Computed values

At the DD-r2SCAN level, the Ti–Hf complex (Ti_Al–Hf_Al) in w-aluminium nitride (charge-state-specific ground-state geometry) (remark: not checked against measurements) shows a lowest principal value of the elastic dipole (positive if it expands the crystal) (charge 0) of 15.2 eV, a middle principal value of the elastic dipole (positive if it expands the crystal) (charge 0) of 18.5 eV and a highest principal value of the elastic dipole (positive if it expands the crystal) (charge 0) of 26.1 eV.